Simulation summary

Q: What does HSE06 on r2SCAN geometries give for a Ga atom (bonded to 5 O at 1.85 to 2.02 Å) in a-InGaZnO4 at a low density of 4.75 g/cm³ (sample 6, generated by quenching, no defect introduced) (remark: such values missed their lab check; a learned potential made the glass)?
A: The quadrupole coupling C_Q of ⁷¹Ga is -10.8 MHz.